Calculated properties

r2SCAN on r2SCAN+rVV10 geometries predicts that a surface Mo atom (bonded to 2 O and 10 Mo, and to Cl of the adsorbate; 1.1 Å below the adsorbate-free surface's top heavy atom) beside intact adsorbed TiCl4 on 0.5 ML O(3-fold hollow)/Mo(110)-(2×1) (adsorbed at an areal density of 0.89/nm²) (remark: partly dissociated, with a bond stretched by over 18%; at best metastable, as a reacted form is lower) has an atoms-in-molecules (AIM) charge on Mo in the ground state of 0.69 e and a Bader atomic charge q(Mo) in the core-hole final state, hole charge counted of 0.23 e.